DFT results

PBEsol run on ScBiS3 (P21/m, #11) (remark: without LO-TO splitting) finished: top zone-centre optical mode = 340 cm^-1
PBEsol run on Pt2Si3 (P63/mmc, #194), Re_{Pt} center, 25% Re substitution finished: electronic density of states near the Fermi level (within about 0.4 eV) = 0.381 states/eV per atom
PBEsol run on CoPt4Cu5 (001) (P-1, #2), film 11.3 angstroms in thickness finished: work function φ = 5.14 eV
r2SCAN run on Sr3HfV2O9 (P-3m1, #164), Fe_{V} center, 1 of 4 replaced (remark: doubtful) finished: DOS spin polarization near EF = 20.64 %, net spin magnetisation per cell = 6.573 μ_B, max. atomic spin moment ms = 3.937 μ_B
PBEsol run on HfW2MoSi8 (Fmmm, #69), Al_{Si} center (next to 1 Mo, 5 Si and 4 W), 1 of 16 replaced finished: substitution energy = 0.41 eV
optB88-vdW run on TaPtSe2Te2 (P-3m1), As substituting for Se, 1 in 8 finished: substitution energy = 0.40 eV
HISS run on InGa3Se4, V_{Se}^0 center (site 2 of 4) in a sheet, cell size N_atoms = 32 (remark: doubtful) finished: valence band maximum below the vacuum level = 6.20 eV
HSE06 run on Y4Ir2Pd (R-3m) finished: calculated E_gap = 0.00 eV
HISS+SOC run on Rb4Au2O (C2/m), (010) surface, 4.3 Å film finished: calculated min. direct gap = 2.253 eV
PBEsol run on Ca2PtPd3Si4 (P-4m2), neutral Pt-on-Si antisite (site 1 of 3), 40-atom cell, from the pure elements finished: formation energy = 0.42 eV
r2SCAN run on TlO3Cl (R3m, #160) finished: cell parameter a = 6.037 Å, length of lattice vector c = 8.030 Å [expt.: a = 6.06, c = 8.15 Å (G0_7)]
r2SCAN run on MgZr2, (10-11) film, ≈14 Å thick, Mg → Ca substitution at the outermost Mg sites finished: electronic density of states near the Fermi level (within about 0.2 eV) = 1.002 states/eV per atom
PBEsol run on SrSbH (P1, #1) finished: cell parameter a = 5.100 Å, unit-cell parameter b = 5.100 Å, length of lattice vector c = 6.407 Å, crystallographic density Dx = 4.789 g/cm^3, mean nearest-neighbour (NN) spacing = 2.174 Å, average bond length from Sr to its 2 closest atoms = 2.802 Å
HSE06 run on Ba2CN2BrI (P1) finished: orientationally averaged effective hole mass (harmonic average) = 1.523 m₀
r2SCAN run on Ga3AlPAs3 (Pc), Hg substituting for Al, 1 in 4 finished: cell parameter a = 6.930 Å, unit-cell parameter b = 6.919 Å, length of lattice vector c = 6.898 Å, average distance from the dopant site to its 4 nearest neighbors = 2.626 Å, relative variation of the volume per atom = 0.896 %
r2SCAN run on WCo5 (Pm) (remark: doubtful) finished: max. atomic spin moment ms = 1.941 μ_B
mBEEF run on Al4Hf2ZrC6 (R3m), neutral Zr-on-Hf antisite (site 1 of 2), 52-atom cell, from the pure elements (remark: doubtful: it includes the strain energy of another functional's geometry) finished: formation energy = 0.07 eV
MACE-MPA-0 (machine-learned potential) run on Ti2W5 (R-3m, #166) finished: Hill shear modulus = 104.9 GPa, Hill-averaged Young's modulus = 278.3 GPa, elastic stiffness constant C11 = 406.2 GPa, elastic stiffness constant C12 = 194.4 GPa, elastic stiffness constant C13 = 207.1 GPa, elastic stiffness constant C33 = 376.9 GPa
HSE06 run on Pb3Sn2HgTe6 (Pm), Bi substituting for Pb (site 2 of 3), 1 in 6 (remark: doubtful: it includes the strain energy of another functional's geometry) finished: substitution energy = 0.54 eV
BEEF-vdW run on titanite-type CaGe2O5 (C2/c, #15), Mg_{Ge} center (6-fold site), 1 of 8 replaced finished: net spin magnetisation per cell = 2 μ_B, max. atomic spin moment ms = 0.587 μ_B
HISS run on AgSe2O5 (P-1, #2), Cd_{Ag} center, 1 of 4 replaced finished: calculated energy of the lowest unoccupied state relative to the highest occupied state = 1.853 eV, net spin magnetisation per cell = 1 μ_B, max. atomic spin moment ms = 0.554 μ_B
optB86b-vdW run on TaMo2MnRu2 (I4/mmm, #139) (remark: doubtful: it includes the strain energy of another functional's geometry) finished: ΔEf = 0.02 eV/atom
r²SCAN+D3(BJ)-ATM run on In2Sb2TeS5 (Cm) (remark: doubtful) finished: orientationally averaged effective hole mass (harmonic average) = 0.670 m₀
HISS run on Pt, Pb_{Pt} center, 1 of 27 replaced finished: electronic density of states near the Fermi level (within about 0.4 eV) = 1.045 states/eV per atom